Q: What does r²SCAN+rVV10 give for the (0001) surface of 4H-polytype SiC after Cl displaces 1.0 OH per nm² from an adlayer of one OH on each top Si (0.98 nm² supercell) (remark: on the hexagonally stacked one of this polytype's two terraces; the starting surface has a lower form; this method missed its lab check on level shifts)?
A: The energy of the highest occupied electronic state in the slab's upper half, with the vacuum level at zero is -6.15 eV and the E_CBM − E_vac for the slab's top half is -3.16 eV.

Task: estimate the HSE06//r²SCAN+rVV10 result for hydroxylated monoclinic HfO2(001), with 7.6 bridging OH per nm², after replacing 0.9 OH per nm² by Br (1.05 nm² cell).
Answer: energy of the highest occupied electronic state in the slab's upper half, with the vacuum level at zero -7.52 eV and E_CBM − E_vac for the slab's top half -2.08 eV

Task: estimate the HSE06//r²SCAN+rVV10 result for a rearranged fluorinated (110)-oriented rutile TiO2 surface with terminal and bridging F species, after adsorption of 5.2 × 10¹⁴ HF molecules/cm² (1.15 nm² supercell) (remark: a rebuilt layer, which a real surface needn't reach; sensitive to the slab's thickness).
Answer: energy of the highest occupied electronic state in the slab's upper half, with the vacuum level at zero -9.80 eV and E_CBM − E_vac for the slab's top half -5.60 eV

Task: estimate the r²SCAN+rVV10 result for hydroxylated m-ZrO2(-111) [4.5 bridging OH nm⁻², 1.5 OH nm⁻² → Br] (1.33 nm² supercell).
Answer: energy of the highest occupied electronic state in the slab's upper half, with the vacuum level at zero -6.86 eV and E_CBM − E_vac for the slab's top half -2.87 eV

Q: What does r²SCAN+rVV10 give for a fluorine-terminated MgO(111) slab with 13.1 bridging F per nm², modified by substituting 2 F for each of 2.2 O atoms per nm² (0.92 nm² supercell) (remark: a rebuilt layer, which a real surface needn't reach)?
A: The energy of the highest occupied electronic state in the slab's upper half, with the vacuum level at zero is -6.46 eV and the E_CBM − E_vac for the slab's top half is -1.62 eV.

Task: estimate the r²SCAN+rVV10 result for a rearranged form of amorphous Si3N4 with F and NH, after replacing 3.4 N per nm² by 3 F each (1.16 nm² supercell) (remark: a rebuilt layer, which a real surface needn't reach; one patch of a glass that a learned potential made).
Answer: energy of the highest occupied electronic state in the slab's upper half, with the vacuum level at zero -7.90 eV and E_CBM − E_vac for the slab's top half -2.92 eV

Q: What does r²SCAN+rVV10 give for the previously bare (111) facet of bixbyite-phase In2O3 on which O atoms at an areal density of 10.1 nm⁻² have each been replaced with 2 F (1.78 nm² supercell) (remark: a rebuilt layer, which a real surface needn't reach)?
A: The energy of the highest occupied electronic state in the slab's upper half, with the vacuum level at zero is -8.45 eV and the E_CBM − E_vac for the slab's top half is -6.25 eV.

Task: estimate the r²SCAN+rVV10 result for HCl-adsorbed AlN(10-10) (surface density 4.3 HCl nm⁻², no preadsorbed species) (0.93 nm² supercell).
Answer: energy of the highest occupied electronic state in the slab's upper half, with the vacuum level at zero -7.48 eV and E_CBM − E_vac for the slab's top half -3.20 eV

Q: What does r²SCAN+rVV10 give for a rearranged form of bare β-Ga2O3(010), after adsorbing 0.7 HCl per nm² (1.37 nm² cell) (remark: a rebuilt layer, which a real surface needn't reach)?
A: The energy of the highest occupied electronic state in the slab's upper half, with the vacuum level at zero is -7.37 eV and the E_CBM − E_vac for the slab's top half is -4.45 eV.

Task: estimate the HSE06//r²SCAN+rVV10 result for a rearranged form of amorphous Al2O3 with OH, after replacing 1.8 OH per nm² by Cl (1.11 nm² cell) (remark: a rebuilt layer, which a real surface needn't reach; one patch of a glass that a learned potential made).
Answer: energy of the highest occupied electronic state in the slab's upper half, with the vacuum level at zero -8.14 eV and E_CBM − E_vac for the slab's top half -2.03 eV

Task: estimate the HSE06//r²SCAN+rVV10 result for the clean p(2×2)-reconstructed Si(100) surface with buckled dimers (1.18 nm² supercell).
Answer: energy of the highest occupied electronic state in the slab's upper half, with the vacuum level at zero -5.50 eV and E_CBM − E_vac for the slab's top half -4.79 eV

Task: estimate the HSE06//r²SCAN+rVV10 result for initially bare α-quartz SiO2(0001), closed by siloxane bridges, after adsorbing 3.5 HCl per nm² (1.44 nm² cell) (remark: a rebuilt layer, which a real surface needn't reach).
Answer: energy of the highest occupied electronic state in the slab's upper half, with the vacuum level at zero -8.93 eV and E_CBM − E_vac for the slab's top half -1.53 eV